First-principles data

rhombohedral SnBiSbS4 in R3m, No. 160, in the unit cell of SnBiSbSe4 | r2SCAN+SOC | D(E) averaged from about 0.2 eV below to about 0.2 eV above EF: 0.456 states/eV per atom
tetragonal Bi2Se in I41/amd, No. 141, uniaxial [001] strain of +1% | PBEsol (remark: doubtful) | D(E) averaged from about 0.2 eV below to about 0.2 eV above EF: 0.425 states/eV per atom
Sn2Se3Te in P3m1 | LDA | D(E) averaged from about 0.2 eV below to about 0.2 eV above EF: 0.505 states/eV per atom
FeBr2 (ferrous bromide), ultrathin sheet, both in-plane lattice constants changed by +1% | LDA | D(E) averaged from about 0.2 eV below to about 0.2 eV above EF: 1.214 states/eV per atom | electron spin polarization in an energy window around EF: -100 % | maximum atom-resolved spin moment: 3.323 Bohr magnetons
MoReSe4, ultrathin sheet, both in-plane lattice constants changed by -0.75% | PW91 | D(E) averaged from about 0.2 eV below to about 0.2 eV above EF: 0.407 states/eV per atom
cubic LaScFe4 in F-43m, No. 216 | PBEsol | D(E) averaged from about 0.2 eV below to about 0.2 eV above EF: 1.098 states/eV per atom | electron spin polarization in an energy window around EF: -23.42 % | maximum atom-resolved spin moment: 1.898 Bohr magnetons
ZnGeNAs in P3m1, at 2.5 GPa | SCAN | D(E) averaged from about 0.2 eV below to about 0.2 eV above EF: 0.497 states/eV per atom
orthorhombic MoSi2C3 in Imm2, No. 44, uniaxial [100] strain of -2.25%, laterally clamped | PBE | D(E) averaged from about 0.2 eV below to about 0.2 eV above EF: 0.378 states/eV per atom | strain energy: 7.109 meV/atom | uniaxial stress σ (positive in tension): -8.618 GPa
Ti4C3N in R-3m, +0.75% biaxial strain in the (0001) plane | rSCAN | D(E) averaged from about 0.2 eV below to about 0.2 eV above EF: 0.192 states/eV per atom
alpha-elemental tin, ε_biax = +0.5% in the (001) plane | PBE | D(E) averaged from about 0.2 eV below to about 0.2 eV above EF: 0.089 states/eV per atom | strain energy: 0.234 meV/atom | avg. in-plane stress (+ = tension): 0.255 GPa
cubic ScP (scandium monophosphide) in Fm-3m, No. 225, in the unit cell of ScAs | LDA | D(E) averaged from about 0.2 eV below to about 0.2 eV above EF: 0.133 states/eV per atom
hexagonal MoP (molybdenum monophosphide) in P63/mmc, No. 194, initial space group P63/mmc | LDA (VWN) | D(E) averaged from about 0.2 eV below to about 0.2 eV above EF: 0.429 states/eV per atom
tetragonal PtPb4 in P4/nbm, No. 125, ε_biax = -2.25% in the (100) plane | SCAN | D(E) averaged from about 0.2 eV below to about 0.2 eV above EF: 0.434 states/eV per atom
trigonal TiSnS3Se in P3m1, No. 156 | LDA | D(E) averaged from about 0.2 eV below to about 0.2 eV above EF: 0.639 states/eV per atom | maximum atom-resolved spin moment: 0.000 Bohr magnetons
WC-type MoN in P-6m2 | PBEsol | D(E) averaged from about 0.2 eV below to about 0.2 eV above EF: 0.530 states/eV per atom | mean magnitude of the group velocity on the Fermi surface: 6.425 10⁵ m/s
trigonal TiWC in P3m1, No. 156 | PBE | D(E) averaged from about 0.2 eV below to about 0.2 eV above EF: 0.327 states/eV per atom | mean magnitude of the group velocity on the Fermi surface: 2.187 10⁵ m/s
cubic NbRu in Pm-3m, No. 221, in the unit cell of ZrRu | revPBE | D(E) averaged from about 0.2 eV below to about 0.2 eV above EF: 1.756 states/eV per atom | mean magnitude of the group velocity on the Fermi surface: 3.041 10⁵ m/s
orthorhombic Zr3WRu2Si3 in Amm2, No. 38, ε_biax = +0.5% in the (100) plane | PBE | D(E) averaged from about 0.2 eV below to about 0.2 eV above EF: 0.381 states/eV per atom | strain energy: 0.681 meV/atom | avg. in-plane stress (+ = tension): 1.476 GPa
monoclinic ordered Ta0.4Nb0.6C in C2/m, No. 12 | PBEsol | D(E) averaged from about 0.2 eV below to about 0.2 eV above EF: 0.340 states/eV per atom
rhombohedral CoPt2NiSi2 in R3m, No. 160 | r2SCAN | D(E) averaged from about 0.2 eV below to about 0.2 eV above EF: 0.615 states/eV per atom
Sr2TiRuO6 in P4/mmm, +4.5% shear strain between [100] and [001] | PBE | D(E) averaged from about 0.2 eV below to about 0.2 eV above EF: 0.353 states/eV per atom | electron spin polarization in an energy window around EF: 21.98 % | maximum atom-resolved spin moment: 0.483 Bohr magnetons | strain energy: 6.573 meV/atom | shear stress σs: 3.819 GPa
LaRh5 in P6/mmm, on the lattice of LaCo5 | PBEsol | D(E) averaged from about 0.2 eV below to about 0.2 eV above EF: 0.911 states/eV per atom
tetragonal V2O5 (vanadia) in I4/mmm, No. 139, under an applied pressure of 8 GPa | PBEsol | D(E) averaged from about 0.2 eV below to about 0.2 eV above EF: 0.282 states/eV per atom
ZrTaSi4 in F222 | PBE | D(E) averaged from about 0.2 eV below to about 0.2 eV above EF: 0.213 states/eV per atom
hexagonal ordered NiAs0.5Sb0.5 in P-6m2, No. 187, under an applied pressure of 2 GPa | PBE+D2 | D(E) averaged from about 0.2 eV below to about 0.2 eV above EF: 0.500 states/eV per atom | mean magnitude of the group velocity on the Fermi surface: 5.994 10⁵ m/s
HfTa2MoC4 in R3m | rVV10 | D(E) averaged from about 0.2 eV below to about 0.2 eV above EF: 0.319 states/eV per atom
cubic Ca3Ga in Fm-3m, No. 225, under an applied pressure of 6 GPa | BLYP | D(E) averaged from about 0.2 eV below to about 0.2 eV above EF: 0.740 states/eV per atom | mean magnitude of the group velocity on the Fermi surface: 3.339 10⁵ m/s
Pt3Se4Te2, ultrathin sheet | PBEsol | D(E) averaged from about 0.2 eV below to about 0.2 eV above EF: 0.278 states/eV per atom
rhombohedral TiHfCN in R3m, No. 160 | WC | D(E) averaged from about 0.2 eV below to about 0.2 eV above EF: 0.307 states/eV per atom | mean magnitude of the group velocity on the Fermi surface: 6.443 10⁵ m/s
cubic Ba2PSbTe6 in Fm-3m, No. 225 | revPBE+D3(BJ) | D(E) averaged from about 0.2 eV below to about 0.2 eV above EF: 0.697 states/eV per atom
orthorhombic ZrTiN in Cmmm, No. 65, uniaxial [010] strain of +2%, laterally clamped | PBE | D(E) averaged from about 0.2 eV below to about 0.2 eV above EF: 0.575 states/eV per atom | strain energy: 6.287 meV/atom | uniaxial stress σ (positive in tension): 6.741 GPa
Sr2MgIrO6 in Fm-3m, -2.4% biaxial strain in the (001) plane | PBE (remark: not the ground state) | D(E) averaged from about 0.2 eV below to about 0.2 eV above EF: 0.509 states/eV per atom | electron spin polarization in an energy window around EF: 1.05 % | maximum atom-resolved spin moment: 0.652 Bohr magnetons | avg. in-plane stress (+ = tension): -6.910 GPa